Ti(CH3CH(CH3)O)3(CH3C(CH3)O) adsorbed on Si-terminated C49-TiSi2(021) (axes a < c < b) by rev-vdW-DF2 => q_Bader(ads) -0.98 e, work function change upon adsorption at one adsorbate per 1.9 nm² -1.23 eV, upper end of the adsorbate's harmonic vibrational spectrum 3026 cm-1
Hf(NMe2)4 adsorbed on a free monolayer of WS2, adsorbed as the whole molecule, 0.72 per square nanometre by r2SCAN+rVV10 => total Bader charge summed over the adsorbate atoms, net of nuclear charge 0.03 e, vacuum-level change caused by the adsorbate -0.15 eV
HF on Si(100)-(2×1) where every dimer carries one NH2 on one atom and one H on the other, the NH2 always on the same side of the row, adsorbed as the whole molecule, 0.85 per square nanometre by r2SCAN+rVV10 => total Bader charge summed over the adsorbate atoms, net of nuclear charge -0.10 e, vacuum-level change caused by the adsorbate 0.38 eV
W(CO)6 adsorbed at the bare (110) facet of RuAl, adsorbed as the whole molecule, 1.00 per square nanometre by r2SCAN+rVV10 (remark: at best metastable, as a reacted form is lower in r2SCAN+rVV10) => total Bader charge summed over the adsorbate atoms, net of nuclear charge -2.33 e, adsorbate-induced work function change 0.53 eV